Crystal; Symmetry; System; Functional; Remark; Result
Fe3Co2Ni2; R3m; (11-20) surface, 6.2 Å film; LDA; doubtful: it includes the strain energy of another functional's geometry; surface energy 3.18 J/m2
Ti5In2Bi; I4/mmm; -; PBEsol; -; volume 18.3 Å³/atom
orthorhombic Mn5Ga6; Immm; (001) facet, thickness t = 5.9 Å; HSE06; -; magnetic moment 1.79 μB/atom
orthorhombic Sr2Ir3AgGe4; C222; neutral vacant Ge site (Va_Ge) (site 1 of 3), 30 atoms per supercell, pure elements as reference; HSE06; doubtful: it includes the strain energy of another functional's geometry; formation energy 2.19 eV
orthorhombic Hf2ZrAlN; Cmc21; -; PET-OMAD-S (machine-learned potential); -; bulk modulus 134 GPa
orthorhombic MoPt2Ge3; Pmc21; neutral vacant Ge site (Va_Ge) (next to 2 Ge, 1 Mo and 5 Pt), 24-atom supercell; HSE06; -; density of states within about 0.4 eV of the Fermi level 0.251 states/eV per atom
tetragonal LiSr2CuO4; P4/mmm; substitutional Mg impurity at the Li site (Mg_Li), 1 in every 4 substituted; HSE06; -; calculated gap between filled and empty levels 0.000 eV
orthorhombic Mg5Rh6Bi; Cmmm; (010) facet, thickness t = 13.2 Å; N12; -; density of states within about 0.2 eV of the Fermi level 0.463 states/eV per atom
hexagonal ditantalum nitride; P-31m; substitutional S impurity at the N site (S_N) (site 2 of 2), 1 in every 9 substituted; optPBE-vdW; doubtful: it includes the strain energy of another functional's geometry; substitution energy 3.06 eV
monoclinic Hf2Ti3Ge4; P21/c; (010) facet, thickness t = 10.3 Å; r2SCAN+SOC; -; work function 3.42 eV
trigonal SrAg2SeTe; P3m1; -; MS0; -; calculated band gap 0.68 eV
monoclinic Sb2AsS2; C2/m; substitutional Be impurity at the As site (Be_As), 1 in every 6 substituted; HSE06+D3(BJ); doubtful: it includes the strain energy of another functional's geometry; substitution energy 1.97 eV